| compound | space group | system | theory | result | experiment |
|---|---|---|---|---|---|
| ZrNiSi3 | Cmmm, No. 65 | - | HSE06 | V/N 15 Å3/atom | - |
| SrIrRhO6 | P-31m, No. 162 | - | SevenNet-l3i5 (machine-learned potential) | formation energy from the elements -1.2 eV/atom | - |
| Sc8AsP3S4 | R-3m | - | r2SCAN+SOC | V/N 19 Å3/atom | - |
| PbIn2Se2Te2 | I-4m2, No. 119 | - | r²SCAN | V/N 31 Å3/atom | - |
| Ni3O2 | Cmcm | - | GGA-PBEsol | near-Fermi-level density of states (DOS, window half-width ≈ 0.2 eV) 1.102 states/eV per atom; spin polarization near EF -50.90 %; maximum local spin moment 0.822 Bohr magnetons | - |
| TiSe2 | C2/m, No. 12 | - | HSE06 | density 4.503 g/cm3; average distance from each atom to its closest neighbor 2.434 Å; lattice parameter a 15.29 Å; unit-cell parameter b 5.003 Å; cell length c 8.267 Å; β (conventional cell) 106.3 degrees | TiSe2 (hexagonal, P-3m1): density 5.26 g/cm³ |
| C16H10ZnN4O2 | P-1 | at 4 GPa | rVV10 | V/N 9 Å3/atom | - |
| Cs3GeSb3 | Cm | on the lattice of Cs3PbSb3 | HSE06 | calculated Eg 0.2 eV | - |